DFT results

DFT (LDA) gives ordered Li$_2$S$_{0.5}$Se$_{0.5}$ (P4/mmm, tetragonal) an elastic stiffness constant C$_{13}$ of 22.69 GPa, an elastic stiffness constant C$_{33}$ of 82.21 GPa, an elastic stiffness constant C$_{44}$ of 33.13 GPa, a ν$_H$ of 0.201, a v$_L$ (polycrystal) of 5.893 km/s and a transverse wave speed c$_T$ in a polycrystalline solid of 3.607 km/s.
DFT (r2SCAN) predicts that TiSiC$_2$ (P$\bar{4}$m2, tetragonal) (-2% strain applied along the [001] axis) has a lattice parameter a of 3.203 Å, a c of 9.073 Å, a crystal density of 3.567 g/cm³, a mean nearest-neighbour (NN) spacing of 1.941 Å, a shortest C–neighbor distance in the first coordination shell of 1.899 Å and a d$_{max}$ from C to its first coordination shell of 2.031 Å.
DFT (LDA) gives Ga$_4$N$_3$P (Pm, monoclinic) a theoretical E$_{gap}$ of 0.0 eV.
SOGGA11 predicts that SrGeF (R-3m) (remark: doubtful: it relaxed to a cell whose proportions differ from the given one's by over 8%) has a G$_{Hill}$ of 24.11 GPa, a Young's modulus E in the Hill approximation of 58.57 GPa, a ν$_H$ of 0.215, a v$_L$ (polycrystal) of 3.994 km/s and a transverse wave speed c$_T$ in a polycrystalline solid of 2.408 km/s.
DFT (r2SCAN) predicts that Ag$_4$Cd (Immm, orthorhombic) (constrained to the Ag$_4$Zn lattice) has a DOS near E$_F$ (about ±0.2 eV) of 0.255 states/eV per atom.
PET-OMat-S (machine-learned potential) predicts that ScIrGa$_2$ (Cmcm, orthorhombic) (remark: without LO-TO splitting) has a highest optical phonon frequency at Γ of 222 1/cm.
r2SCAN+D4 predicts that K$_2$MgH$_3$F (Immm, orthorhombic) (remark: without LO-TO splitting) has a highest optical phonon frequency at Γ of 1242 1/cm.
DFT-PBEsol gives MgTi2Mo (P4/mmm) a lattice parameter a of 3.214 Å, a c of 6.691 Å, a crystal density of 5.189 g/cm³ and a mean nearest-neighbour (NN) spacing of 2.749 Å.
BEEF-vdW gives ordered Ta$_{0.2}$Nb$_{0.8}$ (I4/m, tetragonal) a mean atomic volume of 18 Å3/atom.
r2SCAN+D3(BJ) gives Zr3TiSe2Te6 (P2/m) (-1% biaxial strain in the (001) plane) a mean atomic volume of 28 Å3/atom.
DFT (r2SCAN) gives Rb$_2$KCu$_3$Cl$_6$ (C2/m, monoclinic) an average electron effective mass of 0.65 mₑ.
DFT-PBEsol gives ZrCdCu (P-6m2) a resistivity ρ at 300 K of 41 μΩ-cm.
hybrid DFT (HSE06) gives aluminium niobate (AlNbO$_4$) (Cmmm, orthorhombic) a softest optical mode frequency at q = 0 (negative if unstable) of -61.65 1/cm.
rigid-ion Morse (force field) predicts that SrCu2O2 (I41/amd) (+0.5% biaxial strain in the (001) plane) (remark: doubtful: it relaxed to a cell whose proportions differ from the given one's by over 8%) has a mean atomic volume of 14 Å3/atom.
DFT (r2SCAN) gives TiW$_2$Nb$_3$C$_3$ (R3, rhombohedral) a phonon-limited basal-plane resistivity at room temperature of 26.96 μΩ-cm, a phonon-limited resistivity along the c axis at room temperature of 23.25 μΩ-cm, an EPC constant λ of 0.354 and a mean free path of electrons at room temperature of 7.022 nm.
DFT (r2SCAN) gives K$_2$CdSiS$_4$ (C2, monoclinic) (remark: doubtful) a m$_h$* (harmonic average over directions) of 2.553 mₑ.
PET-OMAD-S (machine-learned potential) predicts that BaZrN$_2$ (P4/nmm, tetragonal) has a bulk elastic modulus of 104 GPa.
SevenNet-0+D3(BJ) (machine-learned potential) predicts that HfZrS4 (P2/m) (-2% uniaxial strain along [010]) has a softest optical mode frequency at q = 0 (negative if unstable) of 26.13 1/cm.
DFT-PBEsol gives Rb2ZnGeTe4 (I-42m) an elastic stiffness constant C$_{13}$ of 8.14 GPa, an elastic stiffness constant C$_{33}$ of 52.25 GPa, an elastic stiffness constant C$_{44}$ of 6.87 GPa, a ν$_H$ of 0.285, a v$_L$ (polycrystal) of 2.488 km/s and a transverse wave speed c$_T$ in a polycrystalline solid of 1.363 km/s.
QSGW gives K$_2$CaMgP$_2$ (P$\bar{4}$m2, tetragonal) a theoretical E$_{gap}$ of 2.9 eV.
SevenNet-l3i5+D3(BJ) (machine-learned potential) gives Zn$_2$CdTeO$_6$ (R3, rhombohedral) a softest optical mode frequency at q = 0 (negative if unstable) of 89.45 1/cm.
SG4 gives YTeO (Cmce, orthorhombic) a mean atomic volume of 20 Å3/atom.
r2SCAN+D3(BJ) predicts that VSnS$_2$Te$_2$ (P3m1, trigonal) (remark: without LO-TO splitting) has a highest optical phonon frequency at Γ of 351 1/cm.
DFT (r2SCAN) gives HfTi$_2$Pt$_4$Bi$_4$ (I$\bar{4}$2m, tetragonal) (remark: doubtful) a m$_h$* (harmonic average over directions) of 0.682 mₑ.